Computed values

We ran GGA-PBE on the (101̄0) 4H-ZnS surface (space group No. 186) (13.3 Å film) and found that its mean distance to the nearest neighbour is 2.296 Å, its distance between the film's outermost nuclei is 12.66 Å and its shortest distance between two atoms is 2.185 Å.
We ran GGA-PBE on a sheet of Hf2TiSnS8 (space group Pm) (1 layer) (remark: doubtful: it includes the strain energy of another functional's geometry) and found that its formation energy is -1.20 eV per atom.
We ran optB88-vdW on LaLuRh6B4 (space group P6/mmm) (remark: doubtful: it includes the strain energy of another functional's geometry) and found that its energy of mixing from LaRh3B2 and LuRh3B2 in the P6/mmm structure is 7.413 meV/atom.
When a two-dimensional crystal of γ-InSe (1 layer) is calculated with LDA, the calculated smallest direct gap is 1.533 eV. When bulk InSe (rhombohedral, R3m) is measured, the smallest direct gap is 1.35 eV.
We ran GGA-PBE on B substituting for C (site 1 of 4) in GeSi4C4Sn (space group P3m1) (1 in 12) and found that its density of states within about 0.4 eV of the Fermi level is 0.077 states/eV per atom.
When the neutral vacancy in Ge (32-atom cell) is calculated with GGA-PBEsol, the mean outward shift of the defect site's first shell of neighbours is -0.401 Å and the largest shift of a host atom is 0.401 Å.
When Ge substituting for Al (next to 4 Al and 8 Pt) in Pt5Al3 (space group Pbam) (1 in 12) is calculated with GGA-PBEsol, the density of states within about 0.4 eV of the Fermi level is 0.311 states/eV per atom.
When SnGe₂SeTe₂ (space group No. 156) is calculated with MACE-MPA-0 (machine-learned potential), the lowest optical phonon at the zone centre (negative if imaginary) is 47.68 cm⁻¹.